At the r²SCAN level, interstitial B at the Frank partial of vacancy type in Si (space group Fd-3m) (Burgers vector 1/3⟨111⟩, line along ⟨110⟩, fault plane (111), core structure: 5/7 ring, with every atom fourfold, one defect per 15.4 Å of line) shows a dNN(B) at the dislocation core, q = -1 of 1.97 Å, a Löwdin atomic charge of B at the dislocation core (defect charge state -1) of -0.86 e, a distance of the lowest-energy site from the dislocation core centre, charge state -1 of 0.9 Å and an excess Voronoi volume of its most stable site in the clean dislocation core, for charge state -1 of 0.8 %.